Computed values

When Sn2NiCo (Pmm2, orthorhombic) is calculated with DFT-r2SCAN, the density of states N(E) averaged over approximately E_F ± 0.2 eV is 0.358 states/eV per atom, the mean Fermi speed is 3.887 10⁵ m/s, the spin polarisation of the electronic states near the Fermi level is -1.33 % and the largest atomic spin magnetic moment is 1.290 μB.

We ran PET-OMat-S (machine-learned potential) on Cd2EuSb2 (P-3m1, trigonal) (at 6 GPa) and found that its mean atomic volume is 27 Å³/atom.

We ran DFT-PBEsol on Nb2ZrTiO8 (Pmm2) and found that its mean atomic volume is 10 Å³/atom.

When AlGa4InN6 (P3m1, trigonal) is calculated with DFT-PBE, the average electron effective mass is 0.15 m₀.